Simulation summary

TiNaCsS3 [C2/c, No. 15] / r²SCAN+rVV10 shifted to the HSE06 gap / a-axis refractive index at 589 nm: 2.37 / refractive index along the b axis at 589 nm: 2.44 / n(589 nm, E ⊥ ab): 2.79
C16H13Br2NO [P21/m, No. 11] / r²SCAN+rVV10 shifted to the HSE06 gap / refractive index along the b axis at 589 nm: 1.59 / refractive index at 589 nm in a direction 16° from the a axis: 2.05 / refractive index (589 nm, 34° from c): 2.34